an O vacancy holding one H in amorphous In-Sn oxide (In:Sn = 9:1) by HSE06 (relaxed in HSE06) (remark: a learned potential made the glass; not checked against measurements; in r2SCAN it would probably ionise first at most sites) -> standard deviation over sites of the lowest single-hop barrier (charge +1, from H on metal to a hydroxyl) 0.25 eV, standard deviation over sites of the lowest single-hop barrier (charge +1, H moves among the metals) 0.67 eV